{"compound": "non-crystalline InGaZnO4 carrying 6.9 OH per nm² of surface", "system": "surface Ga atom (bonded to 3 O, and to O of the adsorbate; 1.2 Å below the adsorbate-free surface's top heavy atom) beside intact adsorbed Si(OEt)4, coverage 0.86 per nm²", "method": "HSE06 ΔSCF on r2SCAN+rVV10 geometries", "remark": "its lab check passed, but had no case like this; one small patch, and a learned potential made the glass; the surface is metastable, as it has a lower form; partly dissociated, with a bond stretched by over 18%; its calibration, in a metal, may not carry over; a bond of the surface opens", "Ga 2p3/2 binding energy (referenced to the vacuum level of the adsorbate-free surface, calibrated to one measured line) [eV]": 1122.37}